Simulation summary

single nickel adatom at the B-type step edge, with its triangular microfacet, on cobalt (0001) by transition-state theory on r2SCAN+rVV10 with RPBE's prefactor (remark: this method missed its lab check on barriers; only a scale, as the barrier is under 3 kT) -> terrace hopping rate per path at 25 °C 8.1e+11 s⁻¹, terrace hopping rate per path at 100 °C 1e+12 s⁻¹, terrace hopping rate per path at 250 °C 1.3e+12 s⁻¹, terrace hopping rate per path at 400 °C 1.5e+12 s⁻¹
a single Bi adatom at a close-packed step of Al(100) by transition-state theory on RPBE with r2SCAN+rVV10's prefactor (remark: the same calculation in r2SCAN+rVV10 missed its lab check on barriers) -> terrace hopping rate per path at 25 °C 1100 s⁻¹, terrace hopping rate per path at 100 °C 72000 s⁻¹, terrace hopping rate per path at 250 °C 8.8e+06 s⁻¹, terrace hopping rate per path at 400 °C 1.3e+08 s⁻¹